the gas-phase dissociative ionization e⁻ + GeCl2(NHMe2) → GeCl(NHMe2)⁺ + Cl + 2 e⁻ was studied in B2GP-PLYP-D3(BJ)//ωB97X-D3(BJ) (remark: not checked against measurements), where its minimum energy thermochemically required for the reaction at 0 K equals 10.15 eV. TiCl<sub>2</sub>(OH)⁻ formation by electron attachment to gas-phase TiCl<sub>3</sub>(OH) with loss of a neutral chlorine atom was studied in PBE0-D3(BJ)//ωB97X-D3(BJ) (remark: not checked against measurements; a structure keeps a stray imaginary mode), where its minimum energy thermochemically required for the reaction at 0 K equals 2.52 eV. Within ωB97M-V//ωB97X-D3(BJ), F⁺ fragment ion production via e⁻ + GeHFCl<sub>2</sub> → GeHCl<sub>2</sub> + F⁺ + 2e⁻ in the gas phase (remark: not checked against measurements) is found to have a minimum energy thermochemically required for the reaction at 0 K of 22.67 eV. Within PBE0-D3(BJ)//ωB97X-D3(BJ), the gas-phase dissociative ionization e⁻ + butyrolactone → C4H5O2⁺ (SMILES O=C1[CH]CCO1) (rearranged) + H + 2 e⁻ (parent molecule: γ-butyrolactone) is found to have a minimum energy thermochemically required for the reaction at 0 K of 12.32 eV. Within r2SCAN-D4//ωB97X-D3(BJ), the gas-phase ion-pair formation e⁻ + InCl2(NEt2) → InCl(NEt2)⁺ + Cl⁻ + e⁻ (remark: not checked against measurements) is found to have a minimum energy thermochemically required for the reaction at 0 K of 6.98 eV. Within B2GP-PLYP-D3(BJ)//ωB97X-D3(BJ), the gas-phase dissociative ionization e⁻ + MoOS → MoS⁺ + O + 2 e⁻ (remark: not checked against measurements; spin-contaminated) is found to have a minimum energy thermochemically required for the reaction at 0 K of 14.01 eV. the gas-phase dissociative electron attachment e⁻ + ZnMe(iBu) → Zn(iBu)⁻ + CH3 was studied in PBE0-D3(BJ)//ωB97X-D3(BJ) (remark: not checked against measurements), where its minimum energy thermochemically required for the reaction at 0 K equals 2.29 eV. the gas-phase dissociative electron attachment e⁻ + Ru(EtCp) → Ru + EtCp⁻ was studied in PBE0-D3(BJ)//ωB97X-D3(BJ) (remark: not checked against measurements; an atom's spin-orbit lowering may be too small), where its minimum energy thermochemically required for the reaction at 0 K equals 1.43 eV. the gas-phase ion-pair formation e⁻ + InMe2(NH2) → InMe2⁺ + NH2⁻ + e⁻ was studied in ωB97M-V//ωB97X-D3(BJ) (remark: not checked against measurements), where its minimum energy thermochemically required for the reaction at 0 K equals 8.44 eV. Within ωB97M-V//ωB97X-D3(BJ), the formation of the TeCl⁺/Cl⁻ ion pair in electron collisions with free TeCl<sub>2</sub> molecules (remark: not checked against measurements) is found to have a minimum energy thermochemically required for the reaction at 0 K of 7.81 eV. Within ωB97M-V//ωB97X-D3(BJ), F-atom loss on electron ionization of gaseous GeFCl<sub>2</sub> (products: GeCl<sub>2</sub>⁺ + F + 2 e⁻) (remark: not checked against measurements) is found to have a minimum energy thermochemically required for the reaction at 0 K of 13.24 eV. Within r2SCAN-D4//ωB97X-D3(BJ), the reaction ZrBr<sub>2</sub>(g) + e⁻ → ZrBr(g) + Br⁻(g) (remark: not checked against measurements; a ground state's spin is unsure) is found to have a minimum energy thermochemically required for the reaction at 0 K of 1.32 eV.